Crystal; Space group; System; Functional; Atomic volume [Å3/atom]
VWS₃Se; P3m1, No. 156; at 4 gigapascals; r2SCAN+D3(BJ)-ATM; 17.2
Hf₆Zn₄InPb; I4/mmm, No. 139; (001)-plane biaxial strain: +1%; r2SCAN; 19.4